r2SCAN gives orthorhombic strontium metasilicate (SrSiO<sub>3</sub>) (space group Pna2<sub>1</sub>, No. 33) a convex hull distance ΔE<sub>hull</sub> of 75 meV atom⁻¹, a cohesive energy per atom of 6.19 eV atom⁻¹ and a density of 3.18 g/cc. Experimentally, SrSiO3 (monoclinic, C2/c) has a density of 3.65 g/cm³. r²SCAN shifted to the HSE06 gap gives hexagonal lanthanum phosphate (LaPO<sub>4</sub>) (space group P6<sub>2</sub>22, No. 180) a n<sub>⊥c</sub> (λ = 589 nm) of 1.63 and an index of refraction for c-polarized light (589 nm) of 1.68. As measured, LaPO4 (monazite, P21/c) has a refractive index of 1.785 (at 589 nm, least principal value) and a refractive index of 1.787 (at 589 nm, middle principal value). r2SCAN predicts that RbK3Zn2Pb2 (space group Pm) has an electron DOS effective mass of 0.81 m_e, a CB effective density of states at 300 K of 1.8e+19 per cm³, an energy separation to the next conduction band of 0.14 eV, a valence-band hole effective mass of 0.99 m_e, a density-of-states mass m<sub>d</sub>* for holes of 1.2 m_e and a hole effective density of states (Nv) at 300 K of 3.2e+19 per cm³. r2SCAN gives orthorhombic Ca<sub>3</sub>Zn<sub>8</sub>Ga<sub>3</sub> (space group Immm, No. 71) an absorptive part of the interband relative permittivity at 3 eV of 9.5 and an absorptive part of the interband relative permittivity at 5 eV of 5.0.